Computed values

When MgB₂SeS₃ in Cm (+2.25% biaxial strain in the (100) plane) is calculated with PET-OMat-S+D3(BJ) (machine-learned potential), the lowest zone-center optical phonon frequency (negative if imaginary) is 86.70 cm-1.
We ran PBEsol on intermetallic Ta₂Cu in P2₁/m (remark: without LO-TO splitting) and found that its highest phonon wavenumber at q = 0 (without LO–TO splitting) is 216 cm-1.
When In₄GaP₂Sb₃ in R3m (on the lattice of In4GaAs2Sb3) is calculated with PBEsol, the lowest zone-center optical phonon frequency (negative if imaginary) is 27.83 cm-1.
When the yttrium aluminum nitride YAlN₂ in P3m1 is calculated with r2SCAN, the a-axis length is 3.464 Å, the lattice constant c is 5.482 Å, the ρ_calc is 4.194 g cm⁻³ and the average nearest-neighbor distance is 1.978 Å.
When NaLi3ZrSe4 in P-43m is calculated with HSE06, the theoretical smallest direct gap is 4.013 eV.
We ran PBEsol on intermetallic Sc₄Cu₃ in R3̄m (on the lattice of Sc4Ir3) and found that its D(E) averaged from about 0.2 eV below to about 0.2 eV above EF is 0.987 states/eV per atom.
When BaZnNiGa in R3m is calculated with MACE-MPA-0 (machine-learned potential), the ΔHf is -0.29 eV per atom.
We ran MACE-MPA-0 (machine-learned potential) on intermetallic La₂Pd₃ in Immm and found that its volume is 23.2 Å3/atom.
We ran r²SCAN+SOC on Al₂B₂P₃Sb in R3m and found that its theoretical electronic band gap is 0.74 eV.
We ran r²SCAN+SOC on intermetallic MgMnCo₂ in P4/mmm (-0.75% biaxial strain in the (001) plane) and found that its D(E) averaged from about 0.2 eV below to about 0.2 eV above EF is 0.829 states/eV per atom, its maximum site-projected spin moment is 2.611 μ_B and its maximum absolute local orbital moment is 0.021 μ_B.
We ran r2SCAN on magnesium hexafluorostannate in Fm3̄m and found that its volume is 15.3 Å3/atom.
When V5Ge in Cmmm is calculated with PET-OMat-S (machine-learned potential), the volume is 13.5 Å3/atom.
We ran HSEsol on NbPt in P4/nmm and found that its bulk modulus B0 is 249 GPa.
We ran r²SCAN+D3(BJ) on hafnium trisulphide in P2₁/m (+4.5% uniaxial strain along [010]) and found that its energy difference ΔE with respect to the unstrained lattice is 18.61 meV per atom and its axial stress under uniaxial loading (tensile positive) is 6.348 GPa.
We ran mBEEF on intermetallic Au₂In in I4/mmm and found that its ΔHf is -0.21 eV per atom.
When MgZn₂CdTeSSe₂ in Pm is calculated with r²SCAN50+SOC, the theoretical electronic band gap is 4.09 eV.
When Cd₇S₄TeSe₂ in Cm is calculated with BLYP+D3(BJ) (remark: doubtful: it includes the strain energy of another functional's geometry), the ΔHf is -0.66 eV per atom.
When intermetallic ZrNbWAl₉ in Fmm2 is calculated with r2SCAN, the D(E) averaged from about 0.4 eV below to about 0.4 eV above EF is 0.181 states/eV per atom.
We ran r2SCAN on PbSi2CGe2 in Cm and found that its theoretical electronic band gap is 0.00 eV.
We ran SOGGA on Al2TeSe4 in I4/m and found that its orientationally averaged effective hole mass (harmonic average) is 0.836 m_e, its Hill shear modulus is 24.40 GPa, its Hill-averaged Young's modulus is 56.58 GPa, its C11 is 59.31 GPa, its C12 is -0.99 GPa and its C13 is 12.47 GPa.
We ran N12 on intermetallic Sc₃CoNiZn in I4/mmm and found that its ΔHf is -0.37 eV per atom.
When Ti5Cr in Cmmm is calculated with PBEsol (remark: without LO-TO splitting), the highest phonon wavenumber at q = 0 (without LO–TO splitting) is 270 cm-1.
When the gallium bismuth antimonide Ga₄BiSb₃ in I4mm is calculated with rVV10, the D(E) averaged from about 0.2 eV below to about 0.2 eV above EF is 0.356 states/eV per atom, the Hill shear modulus is 8.63 GPa, the Hill-averaged Young's modulus is 23.68 GPa, the C11 is 53.24 GPa, the C12 is 37.00 GPa and the C13 is 29.78 GPa.
When the lutetium aluminum carbide Lu₃AlC in Pm3̄m (on the lattice of Sc3AlC) is calculated with HISS, the D(E) averaged from about 0.2 eV below to about 0.2 eV above EF is 0.089 states/eV per atom.
When the magnesium bismuth nitride Mg₂BiN in R3̄m is calculated with HSE06, the D(E) averaged from about 0.2 eV below to about 0.2 eV above EF is 0.087 states/eV per atom.
When alpha-AuO₂F₆ (at 4 GPa) is calculated with r²SCAN+D3(BJ), the lowest zone-center optical phonon frequency (negative if imaginary) is 125.2 cm-1.
We ran SCAN on Ca2GaGe in Amm2 and found that its theoretical electronic band gap is 0.00 eV.
When beta-Sn in I41/amd (+3% uniaxial strain along [110]) is calculated with HISS+SOC, the D(E) averaged from about 0.2 eV below to about 0.2 eV above EF is 0.418 states/eV per atom and the average Fermi velocity is 14.23 10⁵ m/s.
We ran PET-OMat-S (machine-learned potential) on the cesium lithium aluminum chloride Cs₂LiAlCl₆ in P3̄m1 (remark: without LO-TO splitting) and found that its highest phonon wavenumber at q = 0 (without LO–TO splitting) is 396 cm-1.
When intermetallic TaVGa₂ in Amm2 (+1.6% biaxial strain in the (001) plane) is calculated with WC, the D(E) averaged from about 0.2 eV below to about 0.2 eV above EF is 0.369 states/eV per atom and the average Fermi velocity is 3.268 10⁵ m/s.
When Cd₂SeTe in R3m (+2% uniaxial strain along [0001]) is calculated with r2SCAN, the volume is 32.3 Å3/atom.
We ran PBEsol on MgIn2Se2S2 in P1 and found that its volume is 26.3 Å3/atom.